First-principles data

* one added water molecule (whole or as two hydroxyls) in amorphous In-Ga-Zn oxide (In:Ga:Zn = 2:3:1), charge 0, as two hydroxyls, with O bonded to Ga at 1.92 Å, In at 2.26 Å, and O bonded to Ga at 1.85 Å, In at 2.28 Å: r²SCAN (remark: a learned potential made the glass) harmonic frequency of the defect's highest localized mode with the host clamped 3322 cm-1, mean Bader charge on those oxygen atoms -1.31 e
* Li and In co-doped wurtzite ZnO (4.17% and 4.17% of cation sites, respectively), stress-free, one quasi-random Zn44Li2In2O48 cell: r²SCAN (remark: not checked against measurements) static k value perpendicular to the c-axis at fixed strain 8.94, static dielectric constant along c at fixed strain 9.91
* LiIrAl2 in Fm-3m, r2SCAN structure: HSE06 ballistic conductance per unit area across the (001) plane 0.895 ×10¹⁵ S/m², ballistic conductance per unit area across the (110) plane 0.884 ×10¹⁵ S/m², ballistic conductance per unit area across the (111) plane 0.877 ×10¹⁵ S/m²
* reaction Al(dmap)(CH3)2* → Al(dmap)(CH3)* + CH3* on Al-terminated θ-CuAl2(001), dmap: 1-dimethylamino-2-propoxide: optB88-vdW//rev-vdW-DF2 (remark: the same calculation in rev-vdW-DF2 missed its lab check) E_TS − E_IS, with the adsorbed reactant as initial state 0.39 eV, apparent activation barrier, referenced to the gas-phase reactant -1.38 eV
* gaseous NbOF3, name: trifluorooxoniobium: ωB97M-V//ωB97X-D3(BJ) O 2p component of the MO emptied upon vertical ionization 73 %, F 2p component of the MO emptied upon vertical ionization 13 %, Nb 4d component of the MO emptied upon vertical ionization 12 %, hole-orbital RMS radius (vertical ionisation) 1.3 Å
* trimethyl(pyrrolidino)silane adsorbed on bare RuO2(110), coverage 0.85 per nm², intact: r²SCAN+rVV10 (remark: the slab's magnetism is unchecked; the slab's magnetism is probably much exaggerated; at best metastable, as a reacted form is lower in r2SCAN+rVV10) q_ads (Bader, net) 0.29 e, work function shift upon adsorption -1.26 eV, adsorbate magnetic moment, Hirshfeld spin analysis, magnitude 0.00 μB
* bare GaN(10-10), O atom (in C2H3O2; bonded to C, and to Ga of the surface; one of 2 alike) of reacted acetic acid (split into C2H3O2 (on Ga) and H (on N)), coverage 1.01 per nm²: r²SCAN ΔSCF on r²SCAN+rVV10 geometries (remark: not checked against measurements; other products may be lower) O 1s binding energy minus that of O bonded to C in gaseous AcOH -0.66 eV, initial-state contribution to the O 1s core-level shift relative to O bonded to C in gas-phase AcOH 1.38 eV, final-state contribution to the O 1s core-level shift relative to O bonded to C in gas-phase AcOH -2.04 eV
* m-HfO2, interstitial fluorine, net spin 2 μB at charge +1 and 1 μB at charge 0, in a metastable form at charge 0: DD-r²SCAN (remark: the same atoms are lower as another defect) generalised configuration coordinate offset ΔQ between the +1 and 0 charge states 3.66 amu^½ Å, max. atomic displacement, +1/0 0.39 Å
* wurtzite Al0.75Sc0.25N with 16.7% La on the cation sublattice, (0001) film at -1% biaxial strain, one quasi-random Al28Sc12La8N48 cell: r²SCAN+rVV10 (remark: not checked against measurements) lattice parameter a 3.330 Å, unit-cell edge c 5.262 Å
* methylated amorphous SiO2 (a model of SiOCH), with 2.8 Si-CH3 and 1.4 OH per nm², bis(ethylcyclopentadienyl)ruthenium adsorbed on a full inhibitor layer of (tert-butyl)(dimethylamino)dimethylsilane (bound by SiMe2(tBu)(NMe2) + H* → SiC6H15* + C2H7N; 0.7 per nm²), 1.45 nm² cell: transition-state theory on ωB97M-V//r²SCAN+rVV10 (remark: not checked against measurements; one patch of a glass that a learned potential made; the slab may have a lower form; with estimated vibrations) Arrhenius parameter E_a of molecular desorption at 250 °C 0.81 eV, log10 of the molecular desorption rate constant in s⁻¹ at 150 °C 8.5, log10 of the molecular desorption rate constant in s⁻¹ at 250 °C 10.4, log10 of the molecular desorption rate constant in s⁻¹ at 350 °C 11.6
* atomic F on the Si-terminated C54-TiSi2(111) surface, axes a < b < c, 1.5 F atoms/nm², most stable site: RPBE on rescaled rev-vdW-DF2 geometries (remark: the same calculation in rev-vdW-DF2 missed its lab check on pure metals; the clean surface is partly reconstructed) adsorption energy (F taken from gaseous HF minus ½ H2, negative if exothermic) -1.03 eV
* K single atom on defective free-standing 1H-MoS2 monolayer with a seven-atom vacancy (1 Mo + its 6 S neighbours): HSE06+rVV10 on r²SCAN+rVV10 geometries (remark: the same calculation in r2SCAN+rVV10 missed its lab check; the empty opening is metastable) −ΔE_ads at the most stable site, relative to the free atom 3.48 eV, transition-state energy for penetration relative to the free atom -2.14 eV, energy change from an adatom on the pristine sheet to the most stable site -1.57 eV, E_TS for penetration vs. adatom on the pristine sheet -0.23 eV
* InGaZnO4 in a low-density amorphous state at 5.53 g/cm³, Zn atom (bonded to 3 O; to 4 O without the defect; 3.14 Å from the defect) at an O vacancy (charge +2; the missing O was bonded to 2 In and 1 Ga; nearest metals In at 2.4 Å, In at 2.5 Å, Ga at 2.9 Å, Ga at 3.0 Å and Zn at 3.1 Å): r²SCAN (remark: such values missed their lab check; a learned potential made the glass) ⁶⁷Zn quadrupolar coupling constant C_Q 51.8 MHz, quadrupolar asymmetry 0.66
* Al on Ti's site in a stack of amorphous HfO2 between Ti3AlC(001) electrodes, in the electrode's outer plane at interface 1, at a site bonded to 4 Al + 1 C + 1 O, 7.2×10¹³ per cm²: r²SCAN (remark: one site in one model) distance from the Al atom to its nearest bonded neighbour, O 1.87 Å, atoms-in-molecules (AIM) net charge on the aluminum atom 1.44 e
* amorphous ternary oxide containing gallium and zinc in a mole ratio of 5 to 1, Ga atom (bonded to 5 O at 1.79 to 2.22 Å), defect-free, quenched sample 1: HSE06 on r²SCAN geometries (remark: such values missed their lab check; a learned potential made the glass; the sign means little, as η is near 1) ⁷¹Ga quadrupole coupling C_Q (eQV_zz/h) 25.1 MHz
* diamond cubic Si in Fd-3m, arsenic on a lattice site adjacent to platinum on a lattice site, charge 0, spin 1/2, about Cs symmetry, nucleus: Si with 4 Si at 2.35 to 2.36 Å, 5.95 Å from the atom with the most spin, mean of 2 alike: PBEsol on HSE06 geometries net spin within the atom's Voronoi cell 0.032 electrons